Formula; Symmetry; Functional; Remark; Mixing energy relative to Li₃TaO₄ and Li₃NbO₄ in the C2/m structure [meV per atom]
Li6TaNbO8; P-1; RPA@r²SCAN; doubtful: it includes the strain energy of another functional's geometry; 0.121